Calculated properties

With DFT-PBE, we obtain for ordered Sn0.25Ge0.75O2 [Cmmm] (ε_[001] = -3%, uniaxial) a mean electron mass of 0.21 electron masses.
With DFT-PBE, we obtain for ZrNiGe2Si2 [F222] a density of 6.126 g/cm³, a mean distance to the nearest neighbour of 2.687 Å, a lattice constant a of 5.056 Å, a lattice constant b of 8.206 Å, a lattice constant c of 9.183 Å and a mean distance from the Zr site to its 10 nearest neighbours of 2.778 Å.
With SevenNet-l3i5 (machine-learned potential), we obtain for SnGe [F-43m] a volume of 29 Å³ per atom.
With DFT (LDA), we obtain for Sc2Ni2N3Br3 [P-6m2] (keeping the Sc2Ni2N3Cl3 lattice) a density of states within about 0.2 eV of the Fermi level of 0.323 states/eV per atom, a spin polarisation near the Fermi level of 38.45 % and a largest spin moment on one atom of 1.047 μB.